Calculated properties

Formula, Symmetry, Functional, Calculated VBM–CBM gap [eV], measured
NaTaO₃ (sodium tantalate), "R3m, no. 160", r2SCAN+rVV10, 2.95, "NaTaO3 (orthorhombic, Pnma): band gap = 4.1 eV (direct)"